DFT results

Ca2Au2STeF2 (space group P4mm) was studied in LDA, where its formation energy from the elements equals -1.96 eV per atom.
CdMgO4Sn2 (space group Pmm2) was studied in HSE06+D3, where its threshold energy for strong absorption (10 per micrometer) equals 2.069 eV, its reflectance at 589 nm equals 20.51 %, its 589 nm refractive index equals 2.545, its k (589 nm) equals 0.489, its 193 nm refractive index equals 1.605 and its k (193 nm) equals 0.882.
Within GGA-PBEsol, Co2Nb3Si4Ta (space group Cm) is found to have a formation energy from the elements of -0.76 eV per atom.
Cu2NiO4Sn (space group P2/m) (FM configuration) was studied in AM05+U, where its magnetic moment equals 0.25 Bohr magnetons per atom.
Within PET-OMat-S (machine-learned potential), Fe3Mn2Pt4Ni3 (space group P2/m) (remark: not the ground state) is found to have a formation energy from the elements of -0.18 eV per atom.
BrCl2Cu4I (space group I-4) was studied in HSE06, where its electron effective mass m* equals 0.26 m_0.
Within LDA, CrCu2Se4 (space group C2) (remark: doubtful: it includes the strain energy of another functional's geometry) is found to have an energy relative to the ordered I-42m structure of 48.84 meV per atom.
Within r²SCAN, Br3ClCs2Ge (space group Immm) is found to have a formation energy from the elements of -1.61 eV per atom.
Al3Fe5 (space group Im-3m) (+1% (001) biaxial strain) was studied in MEAM (force field), where its cell volume per atom equals 12.5 Å³/atom.
Mn3Se2Sn2 (space group R-3m) (in the Mn3Sn2S2 lattice) was studied in GGA-PBEsol, where its density of states N(E) averaged over approximately E_F ± 0.2 eV equals 0.331 states/eV per atom, its spin polarisation near the Fermi level equals -53.90 %, its highest spin moment of any atom equals 1.744 Bohr magnetons, its magnetocrystalline anisotropy energy (MAE, easy axis positive) equals 0.067 meV per atom, its MCA energy density (+ easy axis, − easy plane) equals 0.684 MJ/m³ and its atomic orbital magnetic moment (most magnetic element) equals 0.034 Bohr magnetons.
Within MS-PBEl, Al5FeV2 (space group Cmmm) is found to have a calculated bandgap of 0.00 eV.
Within vdW-DF2, CuGaInPt (space group F-43m) (remark: doubtful: it includes the strain energy of another functional's geometry) is found to have a formation energy from the elements of 0.13 eV per atom.
As measured, Ni2Si (P63/mmc) has a density of 7.88 g/cm³ (θ, hexagonal, X-ray) and a = 3.797, c = 4.898 Å (NiAs type). hexagonal Ni2Si was studied in r²SCAN, where its crystallographic density D_x equals 7.559 g/cm3, its mean nearest-neighbour distance equals 2.311 Å, its a-axis length equals 3.871 Å, its c lattice constant equals 4.924 Å and its mean distance between the Ni site and its first-shell neighbors equals 2.485 Å.
GdPdSn2 (space group P4/nmm) was studied in r²SCAN, where its magnetic moment equals 1.80 Bohr magnetons per atom.
Within PBEsol+DMFT, CoFePt2 (space group P4/mmm) is found to have a maximum PM-phase persistent d-shell moment of 2.682 Bohr magnetons and a maximum instantaneous local moment of a d shell of 2.885 Bohr magnetons.
Measurements on AsSc (Fm-3m) find a formation enthalpy of -268 kJ/mol, or -1.39 eV/atom (298 K). Within GGA-PBEsol, CsCl-type AsSc (space group Pm-3m) is found to have a formation energy from the elements of -0.95 eV per atom.
PtCo2CuAl4 (space group R-3m) was studied in PET-OMat-S (machine-learned potential), where its formation energy from the elements equals -0.57 eV per atom.
VGe (space group P213) was studied in HSE06, where its Poisson's ratio (Voigt–Reuss–Hill average) equals 0.362, its longitudinal acoustic velocity (polycrystalline average) equals 5.839 km s⁻¹, its v_t (polycrystal) equals 2.713 km s⁻¹ and its Debye temperature from elastic constants equals 377.8 K.
CaAg2GeSSe3 (space group P1) was studied in MACE-MPA-0 (machine-learned potential), where its formation energy from the elements equals -0.65 eV per atom.
Within HSEsol, AuCuO (space group P2_1/m) (ε_biax = +1% in the (100) plane, all other strains zero) is found to have a calculated minimum vertical band gap of 1.401 eV.
Within GGA-PBEsol, RbRaF6 (space group P3) (remark: doubtful: the cells may differ in a second way, such as a distortion that only some of them made, so their differences needn't come from the stated change) is found to have a density of states N(E) averaged over approximately E_F ± 0.4 eV of 0.396 states/eV per atom.
Within r2SCAN+D3(BJ), C20H17ClN2O4 (space group P1) (at 4.5 GPa) is found to have an orientationally averaged effective hole mass (harmonic average) of 2.296 m_0.
PbO2 (space group I41/amd) (+3% biaxial strain in the (100) plane) was studied in optB88-vdW, where its density of states N(E) averaged over approximately E_F ± 0.2 eV equals 0.678 states/eV per atom.
Within rev-vdW-DF2, BiGeSbTe4 (space group Cm) is found to have a cell volume per atom of 32.5 Å³/atom.